GLLB-SC run on HgCdBeTe3 (Cm, no. 8) finished: theoretical smallest direct gap = 1.348 eV